Calculated properties

Formula; System; Method; Remark; Result
an uncharged 180° domain wall in a CuInP2S6-type monolayer of CuYP2S6; started between two rows of mobile ions, two walls per 4 cells; DFT (LDA); "not checked against measurements; the wall may be at a saddle, and functionals differ widely"; "domain-wall energy per unit length (negative when stripes are favoured) -27.84 meV/Å; DW thickness via the steepest gradient between neighbouring rows 5.2 Å; peak polar displacement between the walls normalised to that of the uniformly polarised layer 1.03"
charge-neutral 180° domain wall in single-layer PbSnS2 of the SnS type, Sn and S above and Pb and S below; started on a row with a lower metal, two walls per 10 cells; DFT-PBEsol; "not checked against measurements; the walls overlap; the wall may be at a saddle, and functionals differ widely"; "domain-wall energy per unit length (negative when stripes are favoured) 3.11 meV/Å; peak polar displacement between the walls normalised to that of the uniformly polarised layer 0.77"
uncharged 180° domain wall in a CuInP2S6-type monolayer of CuInP2Se6; at +2% biaxial strain, started between two rows of mobile ions, two walls per 2 cells; r²SCAN+rVV10; "not checked against measurements; the wall may be at a saddle, and functionals differ widely"; "domain-wall energy per unit length (negative when stripes are favoured) -5.95 meV/Å; peak polar displacement between the walls normalised to that of the uniformly polarised layer 1.02"